DFT results

Q: What does r²SCAN with HSE06 band edges give for the InP(001)–Er₃Si₅ interface (remark: this method failed a lab check: a barrier's change between two contacts on one III–V crystal; this method failed a lab check: a barrier's change between two nitrides or other such compounds on Si or Ge; 4f levels left out)?
A: The Schottky barrier to the conduction band is 0.20 eV and the Schottky barrier to the valence band is 1.13 eV.

Q: What does r²SCAN+rVV10 with HSE06 band edges give for Pm-3m PdCu3(100) on P-3m1 Hf2N2S(01-11) (remark: this method failed a lab check: a barrier's change between two metals on one substrate)?
A: The Schottky barrier to the conduction band is 0.60 eV and the Schottky barrier to the valence band is 1.15 eV.

Task: estimate the r²SCAN+rVV10 with HSE06 band edges result for ScAl₃(111)/HfO₂(011) [Pbca] (remark: this method failed a lab check: a barrier's change between two metals on one substrate).
Answer: Schottky barrier to the conduction band 1.64 eV and Schottky barrier to the valence band 4.37 eV

Task: estimate the HSE06 + SOC result for InAs/GaAs0.25Sb0.75 on InAs(001).
Answer: CBM of GaAs₀.₂₅Sb₀.₇₅ relative to InAs 0.596 eV, VBM of InAs relative to GaAs₀.₂₅Sb₀.₇₅ -0.519 eV, computed bandgap of InAs 0.300 eV and computed bandgap of GaAs₀.₂₅Sb₀.₇₅ 0.377 eV

Task: estimate the r²SCAN with HSE06 band edges result for the InGaP₂(110)–ZrB₂ interface (remark: this method failed a lab check: a barrier's change between two contacts on one III–V crystal; this method failed a lab check: a barrier's change between two nitrides or other such compounds on Si or Ge).
Answer: Schottky barrier to the conduction band 0.76 eV and Schottky barrier to the valence band 0.97 eV

Task: estimate the r²SCAN with HSE06 band edges result for the ZnS(110)–YIn interface (remark: this method failed its lab check).
Answer: Schottky barrier to the conduction band 0.88 eV and Schottky barrier to the valence band 2.48 eV

Task: estimate the r²SCAN+rVV10 result for ScAl₃(110)/CuGaTe₂(110).
Answer: minimum interfacial distance 2.43 Å and interface dipole -0.87 eV

Task: estimate the DFT-r2SCAN result for the AlN(0001)–HfB₂ interface.
Answer: interfacial energy σ 2.53 J/m²

Q: What does r²SCAN+rVV10 with HSE06 band edges give for ZnGeP₂(110) with a GaP(110) overlayer (remark: not checked against measurements)?
A: The VBM of GaP relative to ZnGeP₂ is -0.09 eV and the CBM of GaP relative to ZnGeP₂ is 0.25 eV.

Q: What does r²SCAN+rVV10 give for Zr₅Te₄(110)/KH(100)?
A: The minimum interfacial distance is 2.05 Å and the interface dipole is 2.39 eV.

Task: estimate the r²SCAN+rVV10 result for Pm-3m Fe4N(110) on F-43m CdTe(110).
Answer: minimum interfacial distance 2.58 Å and interface dipole -0.33 eV

Q: What does r²SCAN with HSE06 band edges give for the a-SiO₂/Ru₃Pb interface (remark: a learned potential made the glass; doubtful)?
A: The Schottky barrier to the valence band is 5.065 eV.

Task: estimate the r²SCAN with HSE06 band edges result for the a-HfO₂/NiPt interface (remark: a learned potential made the glass; doubtful).
Answer: Schottky barrier to the valence band 3.054 eV

Task: estimate the r²SCAN with HSE06 band edges result for the CdS(101̄0)–VSi₂ interface (remark: this method failed a lab check: a barrier's change between two contacts on one III–V crystal; this method failed a lab check: a barrier's change between two nitrides or other such compounds on Si or Ge).
Answer: Schottky barrier to the conduction band 0.32 eV and Schottky barrier to the valence band 1.85 eV

Q: What does r²SCAN+rVV10 give for V₅Si₃(100)/RuAl(100)?
A: The work of separation W_sep is 6.17 J/m², the minimum interfacial distance is 2.12 Å and the junction contact potential is -0.89 eV.

Q: What does r²SCAN with HSE06 band edges give for the InAs(001)–ScSe interface (remark: this method failed its lab check)?
A: The Schottky barrier to the conduction band is -0.32 eV and the Schottky barrier to the valence band is 0.57 eV.

Q: What does r²SCAN+rVV10 give for Fm-3m La(110) on Fd-3m Ca2Nb2O7(110)?
A: The minimum interfacial distance is 2.14 Å and the interface dipole is -0.36 eV.

Task: estimate the r²SCAN with HSE06 band edges result for IrSi on Si(110).
Answer: Schottky barrier to the conduction band 0.65 eV and Schottky barrier to the valence band 0.47 eV
In experiments on IrSi on Si, the Schottky barrier for electrons is 0.93 eV (n-type Si) and the Schottky barrier for holes is 0.152 eV (p-type Si, infrared detector diode).

Task: estimate the r²SCAN+rVV10 result for In₂Se₃(101̄0)/AgBr(110).
Answer: work of separation W_sep 0.58 J/m², minimum interfacial distance 2.52 Å and interface dipole -0.14 eV

Task: estimate the DFT-HSE06 result for B in place of Si at the interface of WSi2(110) on Si(001) (1.12×10¹⁴ per cm²) (remark: an idealized interface; the same calculation in r2SCAN failed its lab check).
Answer: ΔφBn, doped minus clean interface -0.07 eV

Task: estimate the r²SCAN with HSE06 band edges result for the a-HfSiO₄/Nb interface (remark: a learned potential made the glass; doubtful).
Answer: Schottky barrier to the valence band 4.769 eV

Q: What does r²SCAN+rVV10 give for rhombohedral GeTe(112̄0)/NiO(100)?
A: The work of separation W_sep is 0.75 J/m², the minimum interfacial distance is 2.62 Å and the interface dipole is -0.01 eV.

Q: What does r²SCAN with HSE06 band edges give for the 6H-SiC(0001̄)–RuGa interface (remark: this method failed its lab check)?
A: The Schottky barrier to the conduction band is 1.66 eV and the Schottky barrier to the valence band is 1.25 eV.

Task: estimate the r²SCAN+rVV10 with HSE06 band edges result for Ga₂Te₅(121) with a Cu₂HgSiTe₄(001) overlayer.
Answer: VBM of Cu₂HgSiTe₄ relative to Ga₂Te₅ 1.03 eV and CBM of Cu₂HgSiTe₄ relative to Ga₂Te₅ 0.23 eV

Q: What does r²SCAN+rVV10 give for Ir(111) on HfO2(111) (baddeleyite structure) (remark: this method failed a lab check: a work of adhesion's change between two substrates)?
A: The work of separation W_sep is 1.40 J/m², the min(W_sep, 2γ_metal) is 1.40 J/m² and the Young contact angle θY is 121 deg.

Q: What does r²SCAN+rVV10 with HSE06 band edges give for Sr₃SiO₅(101) with a cubic ZrO₂(111) overlayer?
A: The VBM of ZrO₂ relative to Sr₃SiO₅ is -0.42 eV and the CBM of ZrO₂ relative to Sr₃SiO₅ is -1.04 eV.

Task: estimate the r²SCAN with HSE06 band edges result for the CdZnTe₂(110)–CaSi interface (remark: this method failed a lab check: a barrier's change between two contacts on one III–V crystal; this method failed a lab check: a barrier's change between two nitrides or other such compounds on Si or Ge).
Answer: Schottky barrier to the conduction band 0.17 eV and Schottky barrier to the valence band 1.31 eV

Task: estimate the r²SCAN+rVV10 result for single-layer α-In₂Se₃ (tetrahedral In down) in contact with NiAl(110).
Answer: energy per unit area to separate the interface into unrelaxed slabs 0.350 J/m², equilibrium interlayer distance deq 3.18 Å, contact work function 4.878 eV and sheet-induced vacuum level shift 0.983 eV

Q: What does r²SCAN+rVV10 give for I-42d ZnSnAs2(110) on I-42d CdSnP2(110) (remark: not checked against measurements)?
A: The VBM of ZnSnAs₂ relative to CdSnP₂ is 0.40 eV and the CBM of ZnSnAs₂ relative to CdSnP₂ is -0.16 eV.

Q: What does r²SCAN with HSE06 band edges give for largely disordered PbSc on amorphous Al2O3 with 4.5 O/nm² between them (remark: a learned potential made the glass; doubtful)?
A: The Schottky barrier to the valence band is 4.512 eV.

Q: What does r²SCAN+rVV10 with HSE06 band edges give for PrH₂(111)/HfSiO₄(100) (remark: this method failed a lab check: a barrier's change between two metals on one substrate; 4f levels left out)?
A: The Schottky barrier to the conduction band is 1.22 eV and the Schottky barrier to the valence band is 6.07 eV.

Q: What does HSE06 with r²SCAN's spin-orbit shift give for the 2D heterostructure MoSi₂N₄/MoₓW₁₋ₓSe₂ (x = 0.5)?
A: The computed bandgap of Mo₀.₅W₀.₅Se₂ is 1.759 eV and the computed bandgap of MoSi₂N₄ is 2.396 eV.